With r²SCAN+rVV10, we obtain for a single Mo adatom on Ta(110) under 3% of biaxial tension (remark: not checked against measurements; the program warned about an electronic state) a hopping diffusion barrier in the easiest direction of 0.754 eV.

With HSE06 on r²SCAN+rVV10 geometries, we obtain for strontium-doped ZrO2 in the polar Pca2_1 phase, Sr on 3.12% of cation sites with compensating V_O on 1.56% of O sites (ε = 0% (biaxial), (111) film, Zr31SrO63 SQS supercell, uniform P reversal along the tetragonal-mediated path) a calculated band gap (at the transition state) of 5.3 eV.

With HSE06 ΔSCF, we obtain for an O atom (bonded to 1 Si at 1.64 Å and 2 Hf at 2.15 to 2.28 Å; 2.3 Å from the defect's centre; 1.2 Å into the amorphous HfO2 from the interface) at an O vacancy (charge +1; spin moment 1 μB; 2.7 Å into the amorphous HfO2 from the interface) in a stack of amorphous SiO2 capped with amorphous HfO2 (remark: atoms' shifts narrowly missed their lab check; one small model of the interface; the mean of any spin-split line; includes a wider rearrangement of the stack) a core-level O 1s binding-energy shift (relative to the same atom without the defect) of 0.78 eV.

With ωB97M-V//r²SCAN+rVV10, we obtain for CF2 adsorbed on hydroxylated monoclinic HfO2(001), with 7.6 bridging OH per nm² (coverage 0.95 per nm², intact) (remark: not checked against measurements; at best metastable, as a reacted form is lower in r2SCAN+rVV10) an adsorption energy (negative if bound) of -1.32 eV.

Calculations on the gas-phase ion-pair formation e⁻ + ZnMe(tBu) → Zn(tBu)⁺ + CH3⁻ + e⁻ with B2GP-PLYP-D3(BJ)//ωB97X-D3(BJ) (remark: not checked against measurements) yield a thermochemical threshold energy at 0 K of 9.45 eV.

Calculations on the reaction Ir(acac)(CO)2* + H* → Ir(CO)2* + Hacac* on Ir(211) (Hacac: acetylacetone (enol), acac: acetylacetonate) with rev-vdW-DF2 (remark: this method puts whole depositions too far uphill) yield a reaction energy (each species adsorbed separately) of -0.12 eV.

Calculations on LiNbO3 in R3c (LiNbO3-type structure, in tension along [10-10], other stresses relaxed) with RPBE yield a true tensile stress (at 1% tensile strain) of 1.19 GPa, a true tensile stress (at 2.5% tensile strain) of 2.59 GPa, a true tensile stress (at 3.8% tensile strain) of 3.53 GPa, a true tensile stress (at 4.4% tensile strain) of 3.85 GPa, a true tensile stress (at 5% tensile strain) of 4.07 GPa and a true tensile stress (at 5.3% tensile strain) of 4.10 GPa.

Calculations on the reaction aniline → NHPh* + H* (by N-H scission) on bare Pt(111) surface (at a gas pressure of 10 Pa, in a 1.07 nm² simulation cell) with transition-state theory on r²SCAN+rVV10 (remark: this method missed its lab check on sticking probabilities; assumes that the H is carried off; its electronic state is in doubt) yield a log10 of the net rate per site in s⁻¹, ignoring competing reactions (150 °C) of 2.0, a log10 of the net rate per site in s⁻¹, ignoring competing reactions (250 °C) of 3.8, a log10 of the net rate per site in s⁻¹, ignoring competing reactions (350 °C) of 4.3 and a log10 of the net rate per site in s⁻¹, ignoring competing reactions (450 °C) of 4.3.

With DFT-PBEsol, we obtain for a zinc-for-gallium substitution (ZnGa) in hexagonal gallium mononitride (q = -1) an on-site force constant of Zn (in any direction) of 11.1 eV/Å².

With PBE0-D3(BJ)//ωB97X-D3(BJ), we obtain for the gas-phase dissociative electron attachment e⁻ + Ga(O2CH) → Ga⁻ + O2CH (remark: not checked against measurements; an atom's spin-orbit lowering may be too small) a thermochemical threshold energy at 0 K of 4.28 eV.

With RPBE//rev-vdW-DF2, we obtain for the reaction CHCHCHCCCHO* → CCHCHCCCHO* + H* on Rh(211) (remark: not checked against measurements) a reaction energy (each species adsorbed separately) of -0.39 eV.

With DFT-r2SCAN, we obtain for Mn on Ga's site in InGaZnO4 in P2/m (with its cations ordered, net spin 2 μB at charge +2 and 3 μB at charge +1) (remark: one charge would lose its carrier to a band; from an extrapolated curve; such barriers missed their lab check, and real ones can be far lower) a Marcus capture barrier (electron capture at charge +2) of 0.25 eV and a Marcus capture barrier (hole capture at charge +1) of 0.29 eV.

Calculations on lanthanum-doped Hf0.5Zr0.5O2 in the polar Pca2_1 phase, La on 12.5% of cation sites with compensating V_O on 3.12% of O sites ((001) film, 0% biaxial strain, one Hf14Zr14La4O62 SQS) with r²SCAN+rVV10 yield an effective coordination number of O of 3.2 and a mean bond length of O of 2.145 Å.

Calculations on Mg substituting for Sn in free-standing monolayer 1T-SnSe2 with DFT-HSE06 (remark: one charge is never the lowest in HSE06 (negative U); such values missed their lab check) yield a transition level above valence band (0/-1) of 1.65 eV, a transition level below conduction band (0/-1) of -0.12 eV, a transition level relative to the vacuum level (0/-1) of -4.93 eV, a transition level above valence band (-1/-2) of 1.11 eV, a transition level below conduction band (-1/-2) of 0.41 eV and a transition level relative to the vacuum level (-1/-2) of -5.47 eV.

With transition-state theory on HSE06-D3(BJ)//r²SCAN+rVV10 with a CCSD(T) cluster correction, we obtain for the reaction H(g) + Cl* → HCl(g) (abstraction by a radical) at a surface Si atom on Cl/Si(001)-(2×1) with one subsurface Ge atom under the active site (lateral cell area of 2.36 nm²) (remark: r2SCAN+rVV10 missed its lab check on barriers) a log10 of the rate of crossing the barrier in s⁻¹ (from the gas at 1 Torr, per free site, 400 °C) of 2.0, a log10 of the rate of crossing the barrier in s⁻¹ (from the gas at 1 Torr, per free site, 600 °C) of 2.9, a log10 of the rate of crossing the barrier in s⁻¹ (from the gas at 1 Torr, per free site, 800 °C) of 3.5 and a log10 of the rate of crossing the barrier in s⁻¹ (from the gas at 1 Torr, per free site, 1000 °C) of 3.9.

With r²SCAN+rVV10, we obtain for the reaction Si-N + HF → Si-F + H-N of one molecule with one Si-N bond in silicon-rich amorphous SiN:H containing 13 at.% hydrogen (modeled as Si52N56H16) (bond with min. E_TS among those tested) (remark: barely checked against measurements; the glass is a bond-switching model; probably about 0.2 eV too low, to judge by coupled cluster on molecules; the molecule may have easier ways to react; the attacked bond doesn't fully break) an activation barrier (from the molecule's lowest state beside the bond) of 0.43 eV.